Computed values

At the DFT (r2SCAN) level, La2Ni3AuGa4 (space group P-4m2) shows a bulk modulus B of 106 GPa.

According to DFT (r2SCAN), YMgCo (space group Cmcm) has a bulk modulus B of 53 GPa.

At the DFT (r2SCAN) level, TaAl10 (space group Fd-3m) shows a bulk modulus B of 95 GPa.

At the r2SCAN+rVV10 level, YZnPS (space group R-3m) shows a bulk modulus B of 45 GPa.

At the DFT (r2SCAN) level, LaSiBO5 stillwellite (space group P31) shows a bulk modulus B of 148 GPa.

According to DFT (r2SCAN), Pt2In3 (space group P-3m1) has a bulk modulus B of 128 GPa.

According to r2SCAN+U, MnTaO3F (space group P-1) has a bulk modulus B of 122 GPa.

According to DFT (r2SCAN), Hf4MnRu5 (space group P4/mmm) has a bulk modulus B of 201 GPa.

According to DFT (r2SCAN), Y2SeS (space group R3m) has a bulk modulus B of 89 GPa.

According to DFT (r2SCAN), Na3BiMg2O6 (space group C2/m) has a bulk modulus B of 100 GPa.

According to r2SCAN+rVV10, ZrGeTe3Se (space group Cmc21) has a bulk modulus B of 27 GPa.

At the r2SCAN+rVV10 level, Ba3Te2Se (space group P-3m1) shows a bulk modulus B of 35 GPa.